Calculated properties

am-HfO₂ with a surface F concentration of 6.7 at./nm², surface Hf atom (bonded to 6 O, and to F of the adsorbate; 3.7 Å below the adsorbate-free surface's top heavy atom) beside intact adsorbed WF6, 0.84 nm⁻² coverage | r2SCAN+rVV10 (remark: one small patch, and a learned potential made the glass; the surface is metastable, as it has a lower form; a bond of the surface opens) | minimum Hf–O bond length 2.00 angstrom | longest Hf–O bond 2.29 angstrom | distance from surface Hf to the bonded F atom of the adsorbate 2.19 angstrom